{"formula": "Cd3O2S", "sg": "Cc, monoclinic", "case": "lithium replacing cadmium, crystallographic site 4a located at 0.06, 0.4, 0.04", "xc": "DD-RSH-CAM", "(0/+1) level relative to the valence band maximum [eV]": 0.17, "(0/+1) level's depth below the conduction band minimum [eV]": 1.41, "(-1/0) level relative to the valence band maximum [eV]": 0.73, "(-1/0) level's depth below the conduction band minimum [eV]": 0.85}